crystal  space group  system  functional  remark  result
NiPd5Tl2H  P4/mmm, #123  double counting: fixed, bands: r2scan, kelvin: 600  r2SCAN+DMFT at 600 K with a fixed double counting, paramagnetic  -  paramagnet's gap by DMFT 0.0 eV; paramagnet's largest lasting local moment along one axis by DMFT 0.60 μB; largest instantaneous local moment along one axis by DMFT 1.03 μB
Li2MgO2  Ibca, #73  spin-paired calculation  r2SCAN+U  -  density 2.34 g/cm³
Mn4SiB2  Cmmm  (010) surface  r2SCAN meta-GGA  -  work function 4.6 eV
InTiO3  P-1, #2  -  r2SCAN+U  the magnetic order is undecided  net moment 0.0 μB/atom
(010) orthorhombic calcium tin oxide surface  -  -  r2SCAN meta-GGA  -  surface energy 1.4 J/m2
(NO2)Zr2(PO4)F6  I41md, #109  start: HSE06  G0W0@HSE06  -  least direct gap by G0W0 from HSE06 8.12 eV; excess of the least direct gap over the band gap by G0W0 from HSE06 0.00 eV
SrMn7O8  P21, #4  -  r2SCAN+U  -  volume 14 Å³/atom
Mg4In2O6(O2)  Cm, #8  -  r2SCAN meta-GGA  -  net moment 0.0 μB/atom
CaLuAgTe3  R3m, #160  -  r2SCAN+rVV10  -  energy of formation -1.3 eV/atom
V8WGe  I41/a  -  r2SCAN meta-GGA  -  energy of formation -0.1 eV/atom
BaNb2Ni  Cmce, #64  -  r2SCAN meta-GGA  the magnetic order is undecided  largest atomic moment 0.08 μB; magnetisation 0.00 T; size of the spin polarisation at Fermi level 0.00 %
Fe2Nb4O13  Cmmm, #65  -  r2SCAN meta-GGA  -  density 4.61 g/cm³; energy above competing phases 71 meV/atom; cohesive energy 6.29 eV/atom